{"compound": "Ta4Al3", "space_group": "#191", "method": "TM", "D(E) averaged from about 0.2 eV below to about 0.2 eV above EF [states/eV per atom]": 0.800}